{"formula": "Mg₂La₇N₈", "sg": "R3̄m", "xc": "r2SCAN", "net magnetic moment [μB per atom]": 0.0}
{"formula": "LiAu2Sb", "sg": "Pmmn", "xc": "r2SCAN", "net magnetic moment [μB per atom]": 0.0}
{"formula": "NbTa₃Cu₂O₁₁", "sg": "C2/c", "xc": "r2SCAN+U", "net magnetic moment [μB per atom]": 0.0}
{"formula": "Sr3Ir2O8", "sg": "P21/m", "xc": "r2SCAN", "net magnetic moment [μB per atom]": 0.0}
{"formula": "Zn₂Pm₃", "sg": "P4/mmm", "xc": "r2SCAN", "remark": "4f moments left out; the magnetic order is undecided", "net magnetic moment [μB per atom]": 0.0}
{"formula": "Cu2HgO2", "sg": "P41212", "xc": "HSE06", "net magnetic moment [μB per atom]": 0.0}
{"formula": "In₅AsP₄", "sg": "Cmc2₁", "xc": "r2SCAN+rVV10", "net magnetic moment [μB per atom]": 0.0}
{"formula": "Ga5Si2As5Te4", "sg": "C222", "xc": "r2SCAN+rVV10", "net magnetic moment [μB per atom]": 0.0}
{"formula": "MoTeO6", "sg": "R-3", "xc": "r2SCAN", "net magnetic moment [μB per atom]": 0.0}
{"formula": "GeSeS", "sg": "I-42d", "xc": "PBEsol", "net magnetic moment [μB per atom]": 0.0}
{"formula": "Zr2InN", "sg": "P63/mmc", "xc": "r2SCAN", "net magnetic moment [μB per atom]": 0.0}
{"formula": "V₂GaNa₃O₄", "sg": "C2/m", "xc": "r2SCAN", "net magnetic moment [μB per atom]": 0.0}